{"formula": "V2MoSi2", "sg": "P4/mbm", "case": "at the lattice parameters of Ta2MoSi2", "xc": "PET-OMat-S (machine-learned potential)", "bulk modulus [GPa]": 108}
{"formula": "K2CaH4", "sg": "I4/mmm", "xc": "PET-MAD-S 1.6+D3(BJ) (machine-learned potential)", "bulk modulus [GPa]": 20}